rhombohedral InGaAl2P4 (indium gallium aluminum phosphide) (space group R3m) by AM05 -> hole mass (harmonic mean over directions) 0.297 m_e
monoclinic ordered ZnSe0.2Te0.8 (space group Cm), [001] axis strained by +3%, remaining dimensions unchanged by r²SCAN -> hole mass (harmonic mean over directions) 0.241 m_e, energy relative to the unstrained cell 7.110 meV/atom, uniaxial stress, positive in tension 2.830 GPa
rhombohedral Pb3SnMgTe5 (lead tin magnesium telluride) (space group R3m), under uniaxial strain of -1% in the [11-20] direction by vdW-DF2 -> hole mass (harmonic mean over directions) 0.138 m_e
trigonal ScY6GaN8 (scandium yttrium gallium nitride) (space group P3m1) by r²SCAN -> hole mass (harmonic mean over directions) 0.349 m_e, median energy of the optical transitions 5.864 eV
1T-HfS2 (space group P-3m1), under uniaxial strain of -2% in the [0001] direction by vdW-DF-C09 -> hole mass (harmonic mean over directions) 0.534 m_e, energy relative to the unstrained cell 1.355 meV/atom, uniaxial stress, positive in tension -1.096 GPa
monoclinic Cd2Ge3O8 (space group C2/m), under uniaxial strain of +2.4% in the [100] direction by TASK (remark: doubtful) -> hole mass (harmonic mean over directions) 1.933 m_e
monoclinic CI3F3Si (space group C2/m) by r²SCAN+D3(BJ) -> hole mass (harmonic mean over directions) 1.673 m_e
orthorhombic YLu2NbO7 (yttrium lutetium niobium oxide) (space group Cmcm) by r²SCAN -> hole mass (harmonic mean over directions) 2.202 m_e
Lu4AlSiNO8 (space group P21/c) by GGA-PBEsol (remark: doubtful) -> hole mass (harmonic mean over directions) 4.144 m_e
tetragonal Cs3Cu2Cl3IBr (space group I-4m2) by GGA-PBEsol -> hole mass (harmonic mean over directions) 0.753 m_e
rhombohedral MgAlInSiO6 (space group R3) by AM05 -> hole mass (harmonic mean over directions) 2.051 m_e
NiCdF6 (space group R-3) by PBEsol+U (remark: doubtful) -> hole mass (harmonic mean over directions) 3.182 m_e
orthorhombic Rb2TaNbO6 (rubidium tantalum niobium oxide) (space group Imm2) by r²SCAN+rVV10 (remark: doubtful) -> hole mass (harmonic mean over directions) 1.683 m_e
orthorhombic Na2UO4 (sodium uranium oxide) (space group Pbam), shear strain of +3% between the [010] and [100] directions by r²SCAN+D4 -> hole mass (harmonic mean over directions) 3.331 m_e
monoclinic C7H8N4Te (space group P21), 3 GPa by r²SCAN+D3(BJ) (remark: doubtful: the cell isn't fully relaxed) -> hole mass (harmonic mean over directions) 1.570 m_e
orthorhombic Zn3SSeTe (space group Imm2), under uniaxial strain of +3% in the [010] direction by vdW-DF -> hole mass (harmonic mean over directions) 0.279 m_e